DFT results

Zn3In2S6 (P3m1), +2.4% biaxial strain in the (0001) plane
functional: PBE+D3(BJ)
lowest optical-branch frequency at the BZ center (negative for an imaginary mode): 33.21 cm⁻¹

HgMn5Se2Te4 (P3m1)
functional: PET-OMat-S (machine-learned potential)
lowest optical-branch frequency at the BZ center (negative for an imaginary mode): 17.58 cm⁻¹